{"compound": "NaLa2Ga3GeAs4O2", "space_group": "P21/m", "method": "HSE06", "computed bandgap energy [eV]": 0.75}
{"compound": "tetragonal La4AsS3", "space_group": "No. 139", "method": "r2SCAN", "computed bandgap energy [eV]": 0.00}